TiO₂ in the anatase structure with 1 Ti vacancy accompanying 4 Ti-site V per 16 formula units, lowest-energy config. found, stress σ = 0, s.g. C2; r²SCAN+rVV10 (remark: not checked against measurements); effective coordination number of V: 4.2; largest displacement of V from its ideal site: 0.31 Å; largest displacement of O from its ideal site: 0.38 Å